an isolated pair of neutral P and Rh atoms, lowest electronic state found, relative to the separate atoms / scalar-relativistic LDA (remark: not checked against measurements) / interaction energy ΔE_int at 1.8 Å -4.743 eV / interaction energy ΔE_int at 2 Å -5.198 eV
two-atom system of uncharged Ru and Cd in free space, lowest-energy electronic solution found, vs. two non-interacting atoms / scalar-relativistic CCSD(T) (remark: not checked against measurements) / interaction energy ΔE_int at 0.4 Å 5734.7 eV / interaction energy ΔE_int at 0.45 Å 4101.3 eV / interaction energy ΔE_int at 0.5 Å 3035.0 eV / interaction energy ΔE_int at 0.6 Å 1736.9 eV / interaction energy ΔE_int at 0.7 Å 1002.3 eV / interaction energy ΔE_int at 0.8 Å 582.9 eV